First-principles data

| formula | space group | system | functional | remark | electron effective mass m* [m_e] |
|---|---|---|---|---|---|
| Sn4S2TeSe | Pm | +1.2% biaxial strain in the (001) plane | mBJ | doubtful: the k-points may have missed a band edge, or a crossing of bands | 0.38 |